[r2SCAN+rVV10 on rescaled r2SCAN geometries] cubic AlRh (space group Pm-3m, no. 221), F in an interstitial position (Fᵢ), under 1 bar of F2, if no compound forms (remark: not checked against measurements): log10 of the fluorine solubility (atoms per host atom) at 100 °C = -15.8, log10 of the fluorine solubility (atoms per host atom) at 400 °C = -10.6, log10 of the fluorine solubility (atoms per host atom) at 800 °C = -8.1
[r2SCAN+rVV10//rev-vdW-DF2] surface dissociation step CHCHCCCH* + * → CHCHCCC* + H* on Ni/Si-terminated NiSi(111) (remark: the same calculation in rev-vdW-DF2 missed its lab check): activation energy from the adsorbed reactant = 1.97 eV
[r2SCAN+rVV10] fluorinated monoclinic ZrO2(-111), with 18.0 F per nm², ligand transfer F* + GaCl3 → Cl* + GaFCl2, which hands Cl to a top Zr atom (originally bonded to 5 F and 3 O), 1.33 nm² cell (remark: this method missed its lab check on barriers; a higher saddle may lie on the way; a lower path may exist; other bonds change too; the barrier may be largely the molecule's release from another site; the starting site has a lower form; the surface is metastable, as it has a lower form): Ea from the adsorbed state = 0.69 eV, transition state energy with respect to the separated reactants = -0.30 eV, reverse activation energy from the adsorbed products = 0.31 eV, overall energy barrier, desorption included (largest energy rise from any state to any later state) = 1.75 eV
[r2SCAN+rVV10] porous organosilicate glass (SiCOH) with a CH3:Si ratio of 2:3 (Si₂₇C₁₈O₄₅H₅₄ model), one Cl2 molecule, at one cell's bottleneck, centred 2.71 Å from the nearest atom of the undisturbed glass, closest contact Cl to H 2.78 Å (remark: not checked against measurements; the glass is a bond-switching model; for the intact gas, which may also react with the glass; what the saddle joins is unconfirmed; the barrier is only a lower bound for its path): permeation energy barrier ΔE_perm (top of the easiest pathway through the glass, with the free gas as zero) = -0.31 eV, Ea for diffusion (highest transition state on the easiest route through the glass vs. the most stable site) = 0.18 eV, permeation-barrier zero-point correction ΔE_ZPE = 0.02 eV
[scalar-relativistic r2SCAN] an isolated pair of neutral Be and Ar atoms, lowest electronic state found, relative to the separate atoms (remark: not checked against measurements): E_int at R = 3.5 Å = 0.025 eV
[r2SCAN+rVV10 on rescaled rev-vdW-DF2 geometries] subsurface H_i beneath Al/Ir-terminated IrAl(110), the most weakly bound atom of an adsorbed layer of 9.8 H atoms/nm² (5 per cell), with the others left on the surface, most stable site up to 2.15 Å deep (remark: the same calculation in rev-vdW-DF2 missed its lab check on pure metals): E_rel with respect to H_ads = 1.37 eV
[HSE06] interstitial H near the interface of amorphous SiO2 on amorphous InGaZnO4, 6.0 Å into the amorphous InGaZnO4 from interface 2, bonded to 1 O at charge +1, bonded to 1 In + 1 Zn at charge -1, Fermi level at the VBM of amorphous InGaZnO4, against H2 molecules (remark: one site in one model; not converged with the cell's size; not checked against measurements): defect formation energy in charge state -1 = 4.10 eV
[r2SCAN with HSE06 band edges] zinc blende BN, C in an interstitial position (Cᵢ) (remark: a lower state may be missing; a charge may not be stable; the host's gap may be too narrow): ε(1-/2-) − Ev = 5.69 eV, Ec − ε(1-/2-) = 0.10 eV
[rev-vdW-DF2] PF₃ surface species on a CoSi₂(111) slab with silicon termination (remark: this method missed its lab check): E_ads (negative if bound) = -1.23 eV, ΔEf (vs. HF(g), PH₃(g), H₂(g)) = -2.63 eV
[ωB97M-V/SMD//B3LYP-D4 with no outer waters] aqueous species TaCl₆⁻, octahedral, singlet: HOMO eigenvalue = -10.427 eV, LUMO energy level (E_LUMO, potentially a diffuse state) = -1.216 eV, solvation free energy (continuum model) = -160.3 kJ/mol, dipole moment μ about the centre of mass = 0.00 D
[scalar-relativistic Hartree-Fock] isolated neutral Ru–Bi atom pair, lowest electronic state found, relative to the separate atoms (remark: not checked against measurements; lacks spin-orbit coupling, which matters here): E_int at R = 2 Å = 5.508 eV, E_int at R = 2.2 Å = 2.134 eV, E_int at R = 2.4 Å = 0.634 eV
[r2SCAN+rVV10] C on S's site in free-standing monolayer MoS2 (2H) under 2% biaxial tension (remark: a lower bound, as the guest's own compounds aren't counted; not checked against measurements): E_form (neutral), Mo-rich, C from graphite = 2.50 eV, E_form (neutral), S-rich, C from graphite = 3.87 eV
[rev-vdW-DF2] Ni(cyclo[CCHCHCHCH]) adsorbed on Al/Ni-terminated NiAl(110): shortest bond from adsorbate Ni to surface Ni = 2.33 Å, minimum adsorbate–surface Ni–Al distance = 2.42 Å, minimum adsorbate–surface C–Al distance = 2.05 Å, longest Ni-C bond length in the adsorbate = 2.17 Å, maximum C-C bond length within the adsorbate = 1.46 Å
[r2SCAN] Te-doped monoclinic Hf₀.₅Zr₀.₅O₂ (P21/c) with 12.5% of cation sites substituted, stress-free, one quasi-random Hf14Zr14Te4O64 cell (remark: not checked against measurements): E − E_Pca2_1 = -54.0 meV per formula unit
[B2GP-PLYP-D3(BJ)//ωB97X-D3(BJ)] the gas-phase dissociative ionization e⁻ + C5F10O → (CF3)2CFC(O)CF2⁺ + F + 2 e⁻, parent molecule: perfluoro(3-methyl-2-butanone) (remark: this method's mean absolute error is over its lab check's limit): 0 K thermochemical threshold energy = 14.03 eV
[r2SCAN-D4//ωB97X-D3(BJ)] gas-phase ion-pair formation e⁻ + n-Si4H10 → SiH3SiH2SiH2SiH2⁺ (rearranged) + H⁻ + e⁻, parent molecule: tetrasilane (remark: not checked against measurements): 0 K thermochemical threshold energy = 9.46 eV
[PBEsol ΔSCF on r2SCAN+rVV10 geometries] hydroxyl-terminated α-Al₂O₃(0001) at a bridging OH coverage of 15.3 nm⁻², O atom (bonded to C and Hf; accepting an H bond from O; one of 3 alike) of intact adsorbed Hf(OMe)4, coverage 0.73 per nm² (remark: not checked against measurements): O 1s core-electron binding energy shift (ΔCEBE) relative to O bonded to both C and Hf in gas-phase tetramethoxyhafnium = -1.78 eV
[PBEsol on r2SCAN geometries] amorphous Zr₂Al₂O₇ with one added Mo atom, charge +4, Fermi level at mid-gap, mean over cells' lowest sites (remark: not checked against measurements; a learned potential made the glass): dissolution energy relative to bulk Mo = 1.39 eV, solution energy relative to a free Mo atom = -5.73 eV
[a collision-limit estimate on r2SCAN-D4//PBE0-D3(BJ)] the gas-phase reaction Co(tfac)3 → Co(tfac)2 + tfac, tfac: trifluoroacetylacetonato (remark: not checked against measurements; the functionals disagree widely): upper-bound log10 k(p→∞) at 200 °C, with k in s⁻¹ = -5.3, upper-bound log10 k(p→∞) at 300 °C, with k in s⁻¹ = -0.3, upper-bound log10 k(p→∞) at 400 °C, with k in s⁻¹ = 3.2
[r2SCAN-D4//ωB97X-D3(BJ)] the gas-phase ion-pair formation e⁻ + TiF4(thf) → TiF4⁻ + THF⁺ + e⁻, thf: tetrahydrofuran (remark: not checked against measurements): 0 K thermochemical threshold energy = 8.50 eV
[rev-vdW-DF2] CH₃NC(CH₃)NCH₂ on a ScSi(010) surface terminated by both Sc and Si atoms (indexed with c < a < b) (remark: the program warned about an electronic state): adsorption zero-point energy difference, adsorbed minus free state = 0.01 eV, net adsorbate charge (Bader partitioning of the electron density) = -1.26 e, work function change upon adsorption at one adsorbate per 1.16 nm² = -0.06 eV, highest harmonic wavenumber of the adsorbate = 3050 cm⁻¹
[ωB97M-V/SMD//B3LYP-D4] intermediate in the aqueous oxidation of the Si-H bond of Si(SiH3)F2-H (a cluster model of silicon) by HO2⁻, 3 further explicit waters, etchant at 1 mol/L, multistep oxidation; at this point: adduct: Si-H WBO (bond to leaving group) = 0.85, IAO partial charge of the central Si = 1.32 e, IAO-derived partial atomic charge on the H being displaced = -0.23 e, WBI(Si–O, new bond) = 0.53
[ωB97M-V/SMD//B3LYP-D4] Si–N bond-breaking reaction between H₂F₃⁻ and a cluster mimicking silicon nitride (Si(NH₂)₃-NH₂) under aqueous conditions, 3 further explicit waters, etchant at 1 mol/L, associative path (remark: this method missed its lab check; ωB97M-V's Si-N barriers are far below those from measured etch rates): gas-phase electronic energy term in the Gibbs free energy barrier ΔG‡ at 25 °C = 50.8 kJ/mol, continuum solvation correction ΔΔG_solv to the free-energy barrier at 25 °C = -13.5 kJ/mol, ZPE correction to the activation free energy at 25 °C = -12.3 kJ/mol, thermal enthalpy component of the free energy barrier at 25 °C = 3.1 kJ/mol, entropy correction (-TΔS) to the Gibbs activation energy at 25 °C = -7.3 kJ/mol
[r2SCAN] amorphous In-Ga-Zn oxide (In:Ga:Zn = 5:1:3), In atom (neighbours O at 2.05, 2.06, 2.18, 2.18 and 2.21 Å; nearest metal In at 2.98 Å; 5.21 Å from the defect) at an O vacancy (charge +1; the missing O was bonded to 2 In and 2 Zn; nearest metals Zn at 1.7 Å, In at 2.1 Å, In at 2.2 Å, Zn at 2.9 Å and Zn at 3.4 Å) (remark: a learned potential made the glass; the structure isn't a minimum in HSE06; it may ionize in a larger cell; this form is never the stable one in HSE06): s-orbital spin population in the atom's PAW sphere = 0.004 electrons, atomic p spin population (PAW sphere) = 0.003 electrons, net spin of d character in the atom's projector augmented-wave sphere = 0.001 electrons